First-principles data

crystal; space group; case; method; remark; formation enthalpy [eV per atom]; lab value
2H-YCuO2; P63/mmc, no. 194; -; SevenNet-0 (machine-learned potential); -; -2.41; -
monoclinic CaMg2Zn9; C2/m, no. 12; -; hybrid DFT (HSE06); doubtful: it includes the strain energy of another functional's geometry; -0.17; -
chalcopyrite AgAlS2; -; -; rSCAN; -; -0.94; -
orthorhombic Fe3Ni5; Cmmm, no. 65; -; RPA@PBEsol; doubtful: it includes the strain energy of another functional's geometry; -0.08; -
MnP-type PdSi; -; -; r2SCAN+SOC; doubtful: it includes the strain energy of another functional's geometry; -0.51; formation enthalpy = -57.7 kJ/mol (298 K)
Sr3Au2Sn3Pb; Cm; -; SOGGA; -; -0.62; -
monoclinic ordered W0.2Mo0.8S2; Cm, no. 8; isolated sheet, 1 layer; r2SCAN+D3(BJ); -; -0.97; -
monoclinic Ir4YBiO12; C2/m, no. 12; -; DFT (r2SCAN); -; -1.30; -
BeCdSn2As4; I-42m; -; MACE-MPA-0 (machine-learned potential); -; -0.14; -
Sc4TaP4N; Immm; -; DFT (r2SCAN); -; -1.43; -
monoclinic TaSn3S6Se2; Pm, no. 6; -; rVV10; -; -0.58; -
tetragonal CoPt2Rh12; I4/m, no. 87; -; DFT (r2SCAN); -; -0.01; -